{"formula": "BiAlO3", "sg": "Pcca", "case": "(001) surface, 14.7 Å film", "xc": "PBEsol", "electron affinity [eV]": 4.00}
{"formula": "HgZnS₂", "case": "(110)-cut slab, thickness t ≈ 8 Å (ordered-cell indices), Te substitution at the outermost S sites", "xc": "r²SCAN", "electron affinity [eV]": 3.80}
{"formula": "CsTlTe", "sg": "P3m1", "case": "(112̄0) face, 7.5 Å thick film", "xc": "TASK", "electron affinity [eV]": 0.92}
{"formula": "CdHg2Zn2Se5", "sg": "Imm2", "case": "(010) surface, 8.3 Å film", "xc": "HSE06", "electron affinity [eV]": 4.26}